Simulation summary

According to HSE06, KBiZr<sub>2</sub>O<sub>6</sub> in R3, no. 146 has an average volume per atom of 14.4 Å^3/atom.
According to rSCAN, IrSiP in Pmn2<sub>1</sub>, no. 31 (+1.5% isotropic strain within the (010) plane) has a calculated minimum vertical band gap of 0.896 eV.
At the PBEsol level, CuCoSnSe<sub>4</sub> in Imma, no. 74 (lattice parameters set to CuCoSnS<sub>4</sub> values) shows an elastic Debye temperature θ<sub>D</sub> of 259.3 K.
According to HSE06, PbLaAlS4 in P21/m has a calculated energy band gap of 2.94 eV.
According to rSCAN, NbRuCo<sub>4</sub> in F-43m, no. 216 (remark: doubtful: it includes the strain energy of another functional's geometry) has an E<sub>f</sub> of -0.09 eV atom⁻¹.
According to r2SCANh, Ga<sub>2</sub>Se<sub>2</sub>Te in I4<sub>1</sub>md, no. 109 (+0.75% isotropic strain within the (001) plane) has a calculated energy band gap of 2.69 eV.
At the PET-OMAD-S (machine-learned potential) level, PdAu in R-3m, no. 166 shows an average volume per atom of 15.7 Å^3/atom.
According to PBEsol, Pt3Ni2 in P-1 (spins ferromagnetic) has an average volume per atom of 13.3 Å^3/atom.